First-principles data

PBE0-D3(BJ)//ωB97X-D3(BJ) predicts that the gas-phase ion-pair formation e⁻ + ZnMe(O2CH) → ZnMe⁺ + O2CH⁻ + e⁻ (remark: not checked against measurements) has a thermochemical threshold at 0 K of 8.39 eV. B2GP-PLYP-D3(BJ)//ωB97X-D3(BJ) predicts that the gas-phase ion-pair formation e⁻ + SiMe2(OSiMe3) → SiMe(OSiMe3)⁺ + CH3⁻ + e⁻ (remark: not checked against measurements) has a thermochemical threshold at 0 K of 9.79 eV. PBE0-D3(BJ)//ωB97X-D3(BJ) gives the gas-phase dissociative ionization e⁻ + GeMe3(tBu) → GeMe3⁺ + tBu + 2 e⁻ (remark: not checked against measurements) a thermochemical threshold at 0 K of 9.16 eV. r2SCAN-D4//ωB97X-D3(BJ) gives dissociative electron ionisation of an isolated InCl$_3$(AsH$_3$) molecule into InCl$_2$(AsH$_3$)⁺, atomic chlorine and 2 outgoing electrons (remark: not checked against measurements) a thermochemical threshold at 0 K of 10.94 eV. r2SCAN-D4//ωB97X-D3(BJ) predicts that the gas-phase EI fragmentation pathway VOBr$_3$ + e⁻ → VOBr$_2$ + Br⁺ + 2e⁻ (remark: not checked against measurements) has a thermochemical threshold at 0 K of 14.89 eV. r2SCAN-D4//ωB97X-D3(BJ) predicts that the gas-phase dissociative ionization e⁻ + HfCp2Br → HfCpBr + Cp⁺ + 2 e⁻ (remark: not checked against measurements; a ground state's spin is unsure) has a thermochemical threshold at 0 K of 12.71 eV. r2SCAN-D4//ωB97X-D3(BJ) predicts that the gas-phase dissociative ionization e⁻ + SiH2(CO) → SiH(CO)⁺ + H + 2 e⁻ (remark: not checked against measurements) has a thermochemical threshold at 0 K of 11.43 eV. PBE0-D3(BJ)//ωB97X-D3(BJ) predicts that electron-impact dissociative attachment of NbI$_3$ gas forming NbI$_2$ and I⁻ (remark: not checked against measurements) has a thermochemical threshold at 0 K of 0.00 eV. B2GP-PLYP-D3(BJ)//ωB97X-D3(BJ) gives ion-pair production in the gas phase (e + Pt(CO)$_3$(PH$_3$) → PH$_3$⁺ + Pt(CO)$_3$⁻ + e) (remark: not checked against measurements) a thermochemical threshold at 0 K of 9.18 eV. ωB97M-V//ωB97X-D3(BJ) predicts that ion-pair production in the gas phase (e + CH$_2$ClBr → CH$_2$Cl⁺ + Br⁻ + e) (remark: not checked against measurements) has a thermochemical threshold at 0 K of 8.09 eV. PBE0-D3(BJ)//ωB97X-D3(BJ) predicts that the gas-phase dissociative electron attachment e⁻ + GeH3(OSiMe3) → GeH3⁻ + OSiMe3 (remark: not checked against measurements) has a thermochemical threshold at 0 K of 2.67 eV. PBE0-D3(BJ)//ωB97X-D3(BJ) gives the gas-phase ion-pair formation e⁻ + MoO2(acac)2 → MoO2(acac)⁺ + acac⁻ + e⁻ (acac: acetylacetonato) (remark: not checked against measurements) a thermochemical threshold at 0 K of 7.48 eV. B2GP-PLYP-D3(BJ)//ωB97X-D3(BJ) gives the gas-phase dissociative ionization e⁻ + FeCpCl(CO) → FeCl(CO)⁺ + Cp + 2 e⁻ (remark: not checked against measurements; a ground state's spin is unsure) a thermochemical threshold at 0 K of 10.63 eV. ωB97M-V//ωB97X-D3(BJ) predicts that the gas-phase EI fragmentation pathway SiF$_3$(NiPr$_2$) + e⁻ → SiF$_2$(NiPr$_2$) + F⁺ + 2e⁻ (remark: not checked against measurements) has a thermochemical threshold at 0 K of 24.47 eV. ωB97M-V//ωB97X-D3(BJ) gives the gas-phase dissociative electron attachment e⁻ + nOctSH → CH3CH2CH2CH2CH2CH2CH2CHSH + H⁻ (parent molecule: 1-octanethiol) (remark: not checked against measurements) a thermochemical threshold at 0 K of 3.20 eV. B2GP-PLYP-D3(BJ)//ωB97X-D3(BJ) predicts that the gas-phase dissociative electron attachment e⁻ + TiCl2(NMe2) → TiCl(NMe2)⁻ + Cl (remark: not checked against measurements; a ground state's spin is unsure; spin-contaminated) has a thermochemical threshold at 0 K of 4.42 eV. B2GP-PLYP-D3(BJ)//ωB97X-D3(BJ) predicts that the gas-phase ion-pair formation e⁻ + C7F8 → C7F7⁺ (SMILES F[C](F)c1c(F)c(F)c(F)c(F)c1F) + F⁻ + e⁻ (parent molecule: octafluorotoluene) (remark: not checked against measurements) has a thermochemical threshold at 0 K of 9.09 eV. B2GP-PLYP-D3(BJ)//ωB97X-D3(BJ) gives electron-impact dissociative attachment of GeOBr$_2$ gas forming GeBr$_2$ and O⁻ (remark: not checked against measurements) a thermochemical threshold at 0 K of 2.06 eV. CCSD(T)//ωB97X-D3(BJ) predicts that the gas-phase dissociative electron attachment e⁻ + nOctSH → CH2CH2CH2CH2CH2CH2SH⁻ (rearranged) + C2H5 (parent molecule: 1-octanethiol) (remark: not checked against measurements) has a thermochemical threshold at 0 K of 1.15 eV. CCSD(T)//ωB97X-D3(BJ) predicts that dissociative electron capture by SnCl$_2$(NH$_2$)$_2$ in the gas phase giving SnCl$_2$(NH$_2$) + NH$_2$⁻ (remark: not checked against measurements) has a thermochemical threshold at 0 K of 2.40 eV. PBE0-D3(BJ)//ωB97X-D3(BJ) predicts that the gas-phase dissociative ionization e⁻ + TiCl(OMe)2 → TiCl(OMe) + OCH3⁺ (rearranged) + 2 e⁻ (remark: not checked against measurements) has a thermochemical threshold at 0 K of 11.79 eV. PBE0-D3(BJ)//ωB97X-D3(BJ) gives the gas-phase dissociative ionization e⁻ + Ge(OH)(Me-amd) → Ge(OH)⁺ + Me-amd + 2 e⁻ (Me-amd: N,N'-dimethylacetamidinato) (remark: not checked against measurements) a thermochemical threshold at 0 K of 10.52 eV. B2GP-PLYP-D3(BJ)//ωB97X-D3(BJ) predicts that the gas-phase dissociative electron attachment e⁻ + nacnac → CH3NC(CH3)CHC(CH3)NCH2⁻ + H (parent molecule: the neutral radical of the N,N'-dimethyl-2,4-pentanediiminato ligand) (remark: not checked against measurements; spin-contaminated) has a thermochemical threshold at 0 K of 1.44 eV. r2SCAN-D4//ωB97X-D3(BJ) gives the gas-phase dissociative electron attachment e⁻ + MoO(Me-amd)2 → MoO(Me-amd)⁻ + Me-amd (Me-amd: N,N'-dimethylacetamidinato) (remark: not checked against measurements; a ground state's spin is unsure) a thermochemical threshold at 0 K of 4.11 eV. PBE0-D3(BJ)//ωB97X-D3(BJ) predicts that the electron-induced heterolytic dissociation Mo(CO)2(NH3) → Mo(CO)2⁻ + NH3⁺ in the gas phase (remark: not checked against measurements; a ground state's spin is unsure) has a thermochemical threshold at 0 K of 9.98 eV. CCSD(T)//ωB97X-D3(BJ) predicts that the gas-phase ion-pair formation e⁻ + SeHPh → SeH⁻ + Ph⁺ + e⁻ (remark: not checked against measurements) has a thermochemical threshold at 0 K of 9.29 eV. r2SCAN-D4//ωB97X-D3(BJ) predicts that the gas-phase dissociative ionization e⁻ + AlHMeCl → AlMeCl⁺ + H + 2 e⁻ (remark: not checked against measurements) has a thermochemical threshold at 0 K of 10.46 eV. r2SCAN-D4//ωB97X-D3(BJ) predicts that the gas-phase ion-pair formation e⁻ + InMe2(SiCl3) → InMe(SiCl3)⁺ + CH3⁻ + e⁻ (remark: not checked against measurements) has a thermochemical threshold at 0 K of 8.90 eV. B2GP-PLYP-D3(BJ)//ωB97X-D3(BJ) predicts that neutral loss of SiH$_3$ on electron ionization of gas-phase As(SiH$_3$)$_2$ (giving rearranged As(SiH$_3$)⁺ + 2e⁻) (remark: not checked against measurements) has a thermochemical threshold at 0 K of 10.93 eV. B2GP-PLYP-D3(BJ)//ωB97X-D3(BJ) predicts that electron-impact cracking of IrOCl4 gas to IrCl4⁺ + O + 2e⁻ (remark: not checked against measurements) has a thermochemical threshold at 0 K of 12.41 eV. CCSD(T)//ωB97X-D3(BJ) predicts that the gas-phase dissociative electron attachment e⁻ + GaH(NMe2) → GaH + NMe2⁻ (remark: not checked against measurements) has a thermochemical threshold at 0 K of 1.18 eV. ωB97M-V//ωB97X-D3(BJ) gives the gas-phase ion-pair formation e⁻ + SO2Cl2 → SOCl2⁺ + O⁻ + e⁻ (remark: not checked against measurements) a thermochemical threshold at 0 K of 13.22 eV.